First-principles data

With HSE06, we obtain for N on Si's site with added H near the interface of HfO2 on Si(001) (2.1 Å into the Si from interface 1, the upper (001) face of Si against HfO2) (remark: one site in one model; its depth differs with its charge; not checked against measurements) a binding energy E_b referenced to an isolated H atom, positive for a bound state, with the defect charge unchanged at +1 of 2.64 eV and an energy required to remove H as a free atom with E_F at the top of the Si valence band of 3.35 eV.
Calculations on a Si vacancy with added H near the interface of nitrided SiO2 on 4H-SiC(11-20) (2.2 Å into the 4H-SiC from interface 1) with HISS (remark: one site in one model; a broken-symmetry spin state; not checked against measurements) yield a binding energy E_b referenced to an isolated H atom, positive for a bound state, with the defect charge unchanged at -1 of 4.44 eV.